Tersoff (force field) run on ordered Si0.125Ge0.875 (space group P-43m), -1% biaxial strain in the (110) plane finished: wavenumber of the lowest-lying optical phonon at the Brillouin zone centre (negative if imaginary) = 156.4 cm⁻¹
MACE-MPA-0+D3(BJ) (machine-learned potential) run on LaInTe3 (space group P3m1) finished: wavenumber of the lowest-lying optical phonon at the Brillouin zone centre (negative if imaginary) = 30.68 cm⁻¹
LDA+U run on cubic Ag2O (space group Pn-3m) finished: wavenumber of the lowest-lying optical phonon at the Brillouin zone centre (negative if imaginary) = 40.17 cm⁻¹
PET-OMAD-S (machine-learned potential) run on InB2N3 (space group Cmc21) finished: wavenumber of the lowest-lying optical phonon at the Brillouin zone centre (negative if imaginary) = 94.19 cm⁻¹
LDA run on SnSe2, 2D sheet, -1.2% biaxial strain in its plane finished: wavenumber of the lowest-lying optical phonon at the Brillouin zone centre (negative if imaginary) = 112.6 cm⁻¹
PET-OMat-S (machine-learned potential) run on In4AlP5 (space group R3m) finished: wavenumber of the lowest-lying optical phonon at the Brillouin zone centre (negative if imaginary) = 39.92 cm⁻¹
PBEsol run on wurtzite GaP finished: wavenumber of the lowest-lying optical phonon at the Brillouin zone centre (negative if imaginary) = 73.86 cm⁻¹
PBEsol run on ordered Hf0.5Ti0.5N (space group P4/mmm), -1.6% uniaxial strain along [110] finished: wavenumber of the lowest-lying optical phonon at the Brillouin zone centre (negative if imaginary) = 203.1 cm⁻¹
PET-OMat-S (machine-learned potential) run on SrAlSn (space group P-6m2) finished: wavenumber of the lowest-lying optical phonon at the Brillouin zone centre (negative if imaginary) = -49.45 cm⁻¹
PBEsol run on MnBr2, sheet, +1.5% biaxial strain in its plane finished: wavenumber of the lowest-lying optical phonon at the Brillouin zone centre (negative if imaginary) = 85.94 cm⁻¹
WC run on CoCu (space group R-3m) finished: wavenumber of the lowest-lying optical phonon at the Brillouin zone centre (negative if imaginary) = 131.1 cm⁻¹
vdW-DF-cx run on LiMgPtSn (space group F-43m) finished: wavenumber of the lowest-lying optical phonon at the Brillouin zone centre (negative if imaginary) = 118.8 cm⁻¹